1. MgO (space group Fm-3m), Na on Mg's site next to interstitial H, charge -1, spin 1/2, about C3v symmetry, nucleus: Na with 1 H at 1.84 Å and 6 O at 2.18 to 2.30 Å, part of the defect, 1.84 Å from the atom with the most spin: HSE06 (remark: this charge is never the stable one) ²³Na quadrupolar coupling constant CQ -0.82 MHz, electric field gradient asymmetry parameter 0.00, atomic spin population (Voronoi partitioning) 0.002 electrons, integrated p spin density inside the atomic PAW sphere 0.002 electrons